First-principles data

rhombohedral AsP (R3m) by DFT (LDA) => energy of mixing from As and P in the R-3m structure 49.11 meV/atom, shear modulus (Hill average) 56.28 GPa, Young's modulus (Hill average) 132.6 GPa, Poisson's ratio (Hill average) 0.178
As3P (R-3m) by DFT (LDA) => energy of mixing from As and P in the R-3m structure 32.44 meV/atom, shear modulus (Hill average) 45.46 GPa, Young's modulus (Hill average) 109.9 GPa, elastic constant C11 156.2 GPa, elastic constant C12 44.54 GPa, elastic constant C13 35.40 GPa